Computed values

## rhombohedral TiIn$_3$Y$_3$S$_8$ (R$\bar{3}$m)
r2SCAN+rVV10 results
shortest Ti–S bond length: 2.49 Å
shortest Y–S bond length: 2.70 Å
shortest In–S bond length: 3.08 Å

## trigonal RuHgRbBr$_6$ (P312)
r2SCAN+rVV10 results
shortest Ru–Br bond length: 2.51 Å
shortest Hg–Br bond length: 2.82 Å
shortest Rb–Br bond length: 3.36 Å

## tetragonal PtCo$_2$ (I4/mmm)
r²SCAN results
shortest Co–Co distance: 2.44 Å
shortest Co–Pt bond length: 2.65 Å

## tetragonal Nb$_2$TiAs (I$\bar{4}$)
r²SCAN results
shortest Ti–As bond length: 2.59 Å
shortest Nb–As bond length: 2.60 Å